DFT results

LAK on r2SCAN geometries predicts that an O atom (bonded to 2 In and 2 Zn at 1.88 to 2.30 Å) in amorphous oxide of In and Zn in the atomic ratio 1:5 (pristine, quenched model 3) (remark: such values missed their lab check; a learned potential made the glass) has a NQCC C_Q for ¹⁷O of -2.02 MHz.
HSE06 on r2SCAN geometries predicts that an O atom (bonded to 2 In and 1 Ga; 2.65 Å from the defect) at interstitial H (charge -1; as H on metal; nearest metals Ga at 1.5 Å, In at 2.5 Å, Ga at 2.6 Å, Ga at 3.1 Å and In at 3.4 Å) in amorphous oxide of In and Ga in the atomic ratio 2:1 (remark: such values missed their lab check; a learned potential made the glass; usually not the lowest form at this charge; includes a lasting rearrangement of the glass) has a NQCC C_Q for ¹⁷O of 5.57 MHz.
LAK on r2SCAN geometries predicts that an O atom (bonded to 1 In and 2 Ga at 1.84 to 2.20 Å) in amorphous oxide of In and Ga in the atomic ratio 1:5 (pristine, quenched model 5) (remark: such values missed their lab check; a learned potential made the glass) has a NQCC C_Q for ¹⁷O of 5.93 MHz.
DFT (r2SCAN) predicts that an O atom (bonded to 1 Ga and 2 Zn; 3.49 Å from the defect) at an O vacancy (charge 0; the missing O was bonded to 4 Zn; nearest metals Zn at 1.8 Å, Zn at 1.8 Å, Zn at 1.9 Å, Zn at 3.0 Å and Ga at 3.3 Å) in amorphous oxide of Ga and Zn in the atomic ratio 1:1 (remark: such values missed their lab check; a learned potential made the glass) has a NQCC C_Q for ¹⁷O of 3.99 MHz and an electric field gradient asymmetry parameter of 0.49.
DFT (r2SCAN) predicts that an O atom (bonded to 3 In; 2.81 Å from the defect) at an O vacancy holding one H (charge +1; as H on metal; the missing O was bonded to 3 In and 1 Zn; nearest metals In at 2.0 Å, Zn at 2.0 Å, In at 2.3 Å, In at 2.4 Å and Ga at 3.2 Å) in amorphous phase of In-Ga-Zn-O with 2:1:1 cation stoichiometry (remark: such values missed their lab check; a learned potential made the glass) has a NQCC C_Q for ¹⁷O of 5.13 MHz and an electric field gradient asymmetry parameter of 0.66.
r2SCAN with semicore states gives an O atom (bonded to 4 Zn at 1.92 to 2.00 Å) in amorphous oxide of In and Zn in the atomic ratio 1:2 (pristine, quenched model 3) (remark: such values missed their lab check; a learned potential made the glass) a NQCC C_Q for ¹⁷O of 0.60 MHz.
LAK on r2SCAN geometries gives an O atom (bonded to 2 In, 1 Ga and 1 Zn at 1.88 to 2.24 Å) in amorphous In-Ga-Zn oxide (In:Ga:Zn = 3:2:1) (defect-free, quenched sample 3) (remark: such values missed their lab check; a learned potential made the glass) a NQCC C_Q for ¹⁷O of -2.45 MHz.
LAK on r2SCAN geometries gives an O atom (bonded to 2 In and 2 Ga at 1.94 to 2.25 Å) in amorphous oxide of In and Ga in the atomic ratio 1:1 (pristine, quenched model 8) (remark: such values missed their lab check; a learned potential made the glass; the sign means little, as η is near 1) a NQCC C_Q for ¹⁷O of -2.42 MHz.
LAK on r2SCAN geometries predicts that an O atom (bonded to 3 Ga; 2.80 Å from the defect) at an O vacancy holding two H (charge +2; as one H on metal and a hydroxyl; the missing O was bonded to 3 Ga; nearest metals Ga at 1.8 Å, Ga at 2.0 Å, Ga at 2.2 Å, Ga at 3.1 Å and Zn at 3.6 Å) in amorphous oxide of Ga and Zn in the atomic ratio 5:1 (remark: such values missed their lab check; a learned potential made the glass) has a NQCC C_Q for ¹⁷O of 5.06 MHz.
LAK on r2SCAN geometries predicts that an O atom (bonded to 2 Ga and 2 Zn; 2.55 Å from the defect) at an O vacancy with one H 2.5 Å away (charge +1; as H on metal; the missing O was bonded to 3 Ga; the metals nearest to the vacant site are Ga at 1.8 Å, Ga at 2.2 Å, Ga at 2.3 Å, Zn at 2.8 Å and Ga at 3.1 Å) in amorphous phase of In-Ga-Zn-O with 1:4:1 cation stoichiometry (remark: such values missed their lab check; a learned potential made the glass) has a NQCC C_Q for ¹⁷O of -2.19 MHz.
LAK on r2SCAN geometries predicts that an O atom (bonded to 2 In and 2 Zn at 1.96 to 2.28 Å) in amorphous oxide of In and Zn in the atomic ratio 1:3 (pristine, quenched model 7) (remark: such values missed their lab check; a learned potential made the glass) has a NQCC C_Q for ¹⁷O of 2.94 MHz.
LAK on r2SCAN geometries gives an O atom (bonded to 2 Ga and 1 Zn; 3.42 Å from the defect) at an O vacancy holding one H (charge +1; as H on metal; the missing O was bonded to 1 Ga and 3 Zn; nearest metals Ga at 1.8 Å, Zn at 2.0 Å, Zn at 2.3 Å, Zn at 2.8 Å and Ga at 3.4 Å) in amorphous phase of In-Ga-Zn-O with 1:3:6 cation stoichiometry (remark: such values missed their lab check; a learned potential made the glass) a NQCC C_Q for ¹⁷O of 3.65 MHz.
LAK on r2SCAN geometries predicts that an O atom (bonded to 2 Ga and 1 Zn; 3.87 Å from the defect) at an O vacancy with one H 2.6 Å away (charge -1; as H on metal; the missing O was bonded to 3 Ga; the metals nearest to the vacant site are Ga at 1.4 Å, Ga at 1.6 Å, Ga at 2.2 Å, Ga at 3.4 Å and Zn at 3.4 Å) in amorphous oxide of Ga and Zn in the atomic ratio 2:1 (remark: such values missed their lab check; a learned potential made the glass; metals trap two of the electrons) has a NQCC C_Q for ¹⁷O of 4.84 MHz.
HSE06 on r2SCAN geometries gives an O atom (neighbours Ga at 1.85 Å (which has 3 O), Zn at 2.00 Å (4 O), Zn at 2.02 Å (4 O), Zn at 2.30 Å (4 O); 2.56 Å from the defect) at an O vacancy holding one H (charge +1; as H on metal; the missing O was bonded to 1 Ga and 3 Zn; nearest metals Ga at 1.7 Å, Zn at 2.0 Å, Zn at 2.3 Å, Zn at 2.4 Å and Zn at 3.4 Å) in amorphous oxide of Ga and Zn in the atomic ratio 1:5 (remark: such values missed their lab check; a learned potential made the glass) a NQCC C_Q for ¹⁷O of -3.28 MHz and an electric field gradient asymmetry parameter of 0.60.
HSE06 on r2SCAN geometries gives an O atom (bonded to 3 Ga; 2.88 Å from the defect) at an O vacancy holding one H (charge -1; as H on metal; the missing O was bonded to 1 In and 2 Ga; nearest metals Ga at 1.7 Å, Ga at 2.1 Å, Ga at 2.5 Å, In at 3.2 Å and In at 3.4 Å) in amorphous phase of In-Ga-Zn-O with 1:2:1 cation stoichiometry (remark: such values missed their lab check; a learned potential made the glass; metals trap two of the electrons, and in HSE06 such forms are almost never as stable as charge +1; includes a lasting rearrangement of the glass) a NQCC C_Q for ¹⁷O of 5.70 MHz.
HSE06 on r2SCAN geometries gives an O atom (bonded to 2 In and 2 Zn; 3.30 Å from the defect) at an O vacancy holding one H (charge +1; as H on metal; the missing O was bonded to 2 In and 2 Zn; nearest metals Zn at 1.9 Å, In at 2.2 Å, In at 2.3 Å, Zn at 2.7 Å and In at 3.8 Å) in amorphous oxide of In and Zn in the atomic ratio 5:1 (remark: such values missed their lab check; a learned potential made the glass) a NQCC C_Q for ¹⁷O of 1.37 MHz.
LAK on r2SCAN geometries gives an O atom (neighbours Ga at 1.86 Å (which has 4 O), Ga at 1.86 Å (4 O), In at 2.19 Å (5 O); 3.72 Å from the defect) at an O vacancy (charge 0; the missing O was bonded to 1 In and 2 Ga; nearest metals Ga at 1.6 Å, In at 1.7 Å, Ga at 1.9 Å, Ga at 3.0 Å and Ga at 3.4 Å) in amorphous oxide of In and Ga in the atomic ratio 1:2 (remark: such values missed their lab check; a learned potential made the glass) a NQCC C_Q for ¹⁷O of 4.65 MHz and an electric field gradient asymmetry parameter of 0.60.
DFT (r2SCAN) predicts that an O atom (bonded to 2 In and 2 Zn; 2.80 Å from the defect) at interstitial H (charge -1; as H on metal; nearest metals In at 1.9 Å, In at 2.0 Å, In at 3.0 Å, Zn at 3.5 Å and Zn at 3.6 Å) in amorphous phase of In-Ga-Zn-O with 2:1:3 cation stoichiometry (remark: such values missed their lab check; a learned potential made the glass; usually not the lowest form at this charge; includes a lasting rearrangement of the glass) has a NQCC C_Q for ¹⁷O of -2.70 MHz and an electric field gradient asymmetry parameter of 0.14.
HSE06 on r2SCAN geometries gives an O atom (bonded to 2 In and 2 Zn; 2.88 Å from the defect) at an O vacancy with one H 3.8 Å away (charge -1; as H on metal; the missing O was bonded to 1 Ga and 2 Zn; the metals nearest to the vacant site are In at 1.6 Å, In at 1.8 Å, Zn at 1.9 Å, Zn at 3.5 Å and In at 3.6 Å) in amorphous phase of In-Ga-Zn-O with 5:1:3 cation stoichiometry (remark: such values missed their lab check; a learned potential made the glass; it may ionize in a larger cell; metals trap two of the electrons, and in HSE06 such forms are almost never as stable as charge +1) a NQCC C_Q for ¹⁷O of 1.97 MHz.
HSE06 on r2SCAN geometries gives an O atom (bonded to 4 In; to 3 In without the defect; 3.75 Å from the defect) at interstitial H (charge -1; as a hydroxyl; nearest metals Ga at 2.4 Å, In at 2.4 Å, In at 2.5 Å, In at 2.7 Å and In at 3.5 Å) in amorphous oxide of In and Ga in the atomic ratio 3:1 (remark: such values missed their lab check; a learned potential made the glass; metals trap two of the electrons, and in HSE06 such forms are almost never as stable as charge +1; includes a lasting rearrangement of the glass) a NQCC C_Q for ¹⁷O of 4.27 MHz.
HSE06 on r2SCAN geometries gives an O atom (bonded to 1 In and 2 Ga; 3.63 Å from the defect) at interstitial H (charge -1; as a hydroxyl; nearest metals In at 2.6 Å, In at 2.7 Å, In at 2.7 Å, In at 2.8 Å and In at 2.9 Å) in amorphous In-Ga-Zn oxide (In:Ga:Zn = 2:3:1) (remark: such values missed their lab check; a learned potential made the glass; it may ionize in a larger cell; metals trap two of the electrons, and in HSE06 such forms are almost never as stable as charge +1; includes a lasting rearrangement of the glass) a NQCC C_Q for ¹⁷O of 5.30 MHz.
HSE06 on r2SCAN geometries predicts that an O atom (bonded to 3 In and 1 Zn; 2.82 Å from the defect) at interstitial H (charge -1; as H on metal; nearest metals In at 1.8 Å, In at 1.8 Å, In at 3.2 Å, In at 3.5 Å and In at 3.6 Å) in amorphous oxide of In and Zn in the atomic ratio 2:1 (remark: such values missed their lab check; a learned potential made the glass; usually not the lowest form at this charge; includes a lasting rearrangement of the glass) has a NQCC C_Q for ¹⁷O of -2.38 MHz.
DFT (r2SCAN) predicts that an O atom (bonded to 3 In; 2.68 Å from the defect) at an O vacancy holding one H (charge +1; as H on metal; the missing O was bonded to 3 In and 1 Ga; nearest metals Ga at 1.7 Å, In at 2.4 Å, In at 2.4 Å, In at 2.8 Å and Zn at 3.5 Å) in amorphous phase of In-Ga-Zn-O with 5:1:6 cation stoichiometry (remark: such values missed their lab check; a learned potential made the glass) has a NQCC C_Q for ¹⁷O of 5.04 MHz and an electric field gradient asymmetry parameter of 0.85.
DFT (r2SCAN) gives an O atom (bonded to 3 In and 1 Zn; 3.33 Å from the defect) at an O vacancy holding two H (charge +2; as one H on metal and a hydroxyl; the missing O was bonded to 3 In; nearest metals In at 2.1 Å, In at 2.1 Å, In at 2.2 Å, In at 3.0 Å and In at 3.5 Å) in amorphous In-Ga-Zn oxide (In:Ga:Zn = 4:1:1) (remark: such values missed their lab check; a learned potential made the glass; the structure isn't a minimum in HSE06) a NQCC C_Q for ¹⁷O of -2.92 MHz and an electric field gradient asymmetry parameter of 0.24.
DFT (r2SCAN) gives an O atom (bonded to 2 Ga; 3.18 Å from the defect) at an O vacancy (charge +2; the missing O was bonded to 3 Ga; nearest metals Ga at 1.6 Å, Ga at 2.5 Å, Ga at 2.7 Å, Ga at 3.2 Å and Ga at 3.3 Å) in glassy Ga2O3 (remark: such values missed their lab check; a learned potential made the glass) a NQCC C_Q for ¹⁷O of -6.10 MHz and an electric field gradient asymmetry parameter of 0.51.
HSE06 on r2SCAN geometries predicts that an O atom (bonded to 1 In and 3 Zn; 3.94 Å from the defect) at an O vacancy (charge +2; the missing O was bonded to 2 In, 1 Ga and 1 Zn; nearest metals In at 2.0 Å, Ga at 2.1 Å, In at 2.6 Å, Zn at 2.8 Å and Zn at 3.2 Å) in amorphous phase of In-Ga-Zn-O with 3:1:2 cation stoichiometry (remark: such values missed their lab check; a learned potential made the glass; includes a lasting rearrangement of the glass; the sign means little, as η is near 1) has a NQCC C_Q for ¹⁷O of 2.95 MHz.
DFT (r2SCAN) gives an O atom (bonded to 3 In; 3.54 Å from the defect) at an O vacancy (charge 0; the missing O was bonded to 4 In; nearest metals In at 1.8 Å, In at 1.9 Å, In at 2.2 Å, In at 2.9 Å and In at 3.5 Å) in glassy In2O3 (remark: such values missed their lab check; a learned potential made the glass; it may ionize in a larger cell) a NQCC C_Q for ¹⁷O of 5.10 MHz and an electric field gradient asymmetry parameter of 0.33.
DFT (r2SCAN) gives an O atom (bonded to 3 In and 1 Zn; 3.89 Å from the defect) at an O vacancy holding one H (charge +1; as H on metal; the missing O was bonded to 4 In; nearest metals In at 2.0 Å, In at 2.5 Å, In at 2.6 Å, In at 3.4 Å and In at 4.2 Å) in amorphous phase of In-Ga-Zn-O with 10:1:1 cation stoichiometry (remark: such values missed their lab check; a learned potential made the glass) a NQCC C_Q for ¹⁷O of -2.37 MHz and an electric field gradient asymmetry parameter of 0.66.